Within r2SCAN meta-GGA, a neutral O vacancy in Cd2AlTaO6 (R-3) (O-rich) is found to have a formation enthalpy of 5.22 eV.
Within r2SCAN meta-GGA, a neutral C vacancy defect (Va_C) in Ti2V2C3 (C2/m) (C-rich chemical potentials) is found to have a formation enthalpy of 2.08 eV.
Within r2SCAN meta-GGA, a neutral O vacancy defect (Vac_O) in NbAsO5 (niobyl arsenate) (P-1) (O-rich chemical potentials) is found to have a formation enthalpy of 2.80 eV.
A neutral Ni vacancy defect (Vac_Ni) in Mg2NiPt (Fm-3m) (Ni-rich chemical potentials) was studied in r2SCAN meta-GGA, where its formation enthalpy equals 0.06 eV.
A neutral Ti vacancy defect (Vac_Ti) in Ti2TcPd5 (Pmmm) (Ti-rich chemical potentials) was studied in r2SCAN meta-GGA, where its formation enthalpy equals 3.71 eV.
Within r2SCAN+rVV10, a neutral Se vacancy defect (Vac_Se) in HgMoSe2 (P-6m2) (Se-rich chemical potentials) is found to have a formation enthalpy of 3.04 eV.
A neutral N vacancy defect (Vac_N) in Mo6Ru3PtN2 (R32) (N-rich chemical potentials) was studied in r2SCAN meta-GGA, where its formation enthalpy equals 1.97 eV.
Within r2SCAN meta-GGA, a neutral O vacancy defect (Vac_O) in LiZn7Mo8O32 (C2) (O-rich chemical potentials) is found to have a formation enthalpy of -1.04 eV.